Computed values

Within r²SCAN+rVV10, ZrTiS4 in P-3m1 is found to have a formation energy from the elements of -1.62 eV atom⁻¹.
Within r²SCAN, Mg14ZrBi in Amm2 is found to have a formation energy from the elements of -0.01 eV atom⁻¹.
Within r²SCAN, Th2PtP2 in P63/mmc is found to have a formation energy from the elements of -1.62 eV atom⁻¹.
YPtCuGa2 in P4/nmm was studied in r²SCAN, where its formation energy from the elements equals -0.77 eV atom⁻¹.
Cu6Al5 in Cmmm was studied in r²SCAN, where its formation energy from the elements equals -0.15 eV atom⁻¹.
ZrRuIrSn in I-4m2 was studied in r²SCAN, where its formation energy from the elements equals -0.63 eV atom⁻¹.
AgVO(AsO4) in C2/c was studied in r²SCAN+U, where its formation energy from the elements equals -1.62 eV atom⁻¹.
Within r²SCAN, Zr2Ir4Zn3 in C2/m is found to have a formation energy from the elements of -0.61 eV atom⁻¹.